{"formula": "CCO(ads) → C2(ads) + O(ads) on Rh(211) at a CHC precoverage of 3.7 nm⁻²", "case": "lateral cell area: 1.07 nm²", "xc": "RPBE//rev-vdW-DF2", "remark": "not checked against measurements", "reaction energy at infinite separation of the adsorbed species [eV]": 1.47}
{"formula": "CCHCHCHC* → CHCHC* + CHC* step on the ScSi(010) slab with Sc and Si in its terminating layer (bulk axis order c < a < b)", "xc": "rev-vdW-DF2", "remark": "not checked against measurements", "reaction energy at infinite separation of the adsorbed species [eV]": 0.64}
{"formula": "a-SiO2 (4.1 OH/nm²)", "case": "etch step (*O)SiF3 + HCl(g) + NH3(g) → *OH + NH3(g) + SiClF3(g) (HCl breaking the last Si-O back bond, with NH3 as the proton's relay; once the site has reacted with 2 HF), Si center with bond distances of 1.56, 1.57 and 1.57 Å to F and 1.60 Å to O before reaction, 1.60 Å bond cleaved, 1.45 nm² simulation cell", "xc": "r2SCAN+rVV10", "remark": "not checked against measurements; one patch of a glass that a learned potential made; one site of one small amorphous model; the surface is metastable, as it has a lower form", "net energy change from isolated reactants to isolated products [eV]": 0.35}
{"formula": "reaction Al(CH3)* → Al* + CH3* on Al-terminated Al3Ti(110) precovered with 10.7 C per nm²", "case": "lateral cell area: 1.4 nm²", "xc": "r2SCAN+rVV10//rev-vdW-DF2", "remark": "this method puts whole depositions too far uphill; the surface itself rearranges; the layer rearranges into a lower form than its reference; the layer has a lower arrangement that the search missed; may include a further rebuilding of the surface", "reaction energy at infinite separation of the adsorbed species [eV]": -0.21}
{"formula": "(111) surface of silicon with every outermost atom terminated by a single fluorine atom", "case": "etch step (*Si)2SiF2 + Br2(g) → (*Si)SiBrF2 + *SiBr (Br2 breaking the Si-Si back bond; once the site has reacted with 1 F2), 1.15 nm² slab model", "xc": "HSE06-D3(BJ)//r2SCAN+rVV10", "remark": "not checked against measurements; an adsorbed atom starts beneath the surface; other bonds change too", "energy change on forming the product from the separated reactants [eV]": -1.08, "energy of reaction from isolated reactants to product at the most favorable site sampled [eV]": -1.20}
{"formula": "Si0.5Ge0.5(100)-(2×1), with one F on each dimer atom", "case": "etch step F(g) → F (on its neighbour Ge), with none of the surface's bonds parted, though Ge-Ge is stretched to 3.0 Å (the first reaction of F• near the Si-Ge back bond of (*Ge)2(*GeF)SiF), near the site: one Ge atom starts bonded to Si at 2.38, Ge at 2.44, Ge at 2.45, Ge at 2.45 Å, 1.22 nm² cell", "xc": "RPBE//r2SCAN+rVV10", "remark": "not checked against measurements; its electronic state is in doubt; one random arrangement of the alloy", "energy of the product relative to the separated reactants [eV]": -2.77}
{"formula": "elementary step AlHBr* → AlBr* + H* on D0₂₃-type ZrAl3(110) with Al termination", "xc": "r2SCAN+rVV10//rev-vdW-DF2", "remark": "this method puts whole depositions too far uphill", "reaction energy at infinite separation of the adsorbed species [eV]": 0.04}
{"formula": "the reaction SiHF3* → SiHF2* + F* on Si-terminated Mo5Si3(110)", "xc": "r2SCAN+rVV10//rev-vdW-DF2", "remark": "not checked against measurements", "reaction energy at infinite separation of the adsorbed species [eV]": -0.87}
{"formula": "AlHF2(ads) → AlF2(ads) + H(ads) on the Pt(111) surface", "xc": "rev-vdW-DF2", "remark": "this method puts whole depositions too far uphill", "reaction energy at infinite separation of the adsorbed species [eV]": -1.68}
{"formula": "the reaction Ti(cyclo[CCHCHCHCH])(CH3)2(Cp)* → Ti(CH3)2(Cp)* + cyclo[CCHCHCHCH]* on Si/Ti-terminated Ti5Si3(0001)", "xc": "r2SCAN+rVV10//rev-vdW-DF2", "remark": "this method puts whole depositions too far uphill; run without spin, with rev-vdW-DF2's change with spin added; the program warned about an electronic state; an adsorbate's ring lies on the surface, and has nearly left its metal", "reaction energy at infinite separation of the adsorbed species [eV]": -1.90}
{"formula": "the reaction ZrCpCl3* + SiCl3* → ZrCpCl2* + SiCl4* on Si-terminated ZrSi2(021) (axes c < a < b)", "xc": "RPBE//rev-vdW-DF2", "remark": "this method puts whole depositions too far uphill", "reaction energy at infinite separation of the adsorbed species [eV]": 0.25}
{"formula": "dissociation of adsorbed CH3CNHCH2 into adsorbed CH3CNHCH and H on the Co/Si-terminated CoSi2(110) surface", "xc": "rev-vdW-DF2", "remark": "not checked against measurements", "reaction energy at infinite separation of the adsorbed species [eV]": 0.19}